Calculated properties

GdLiGe2O6 (C2/c) was studied in PBE+U, where its formation energy equals -2.64 eV atom⁻¹.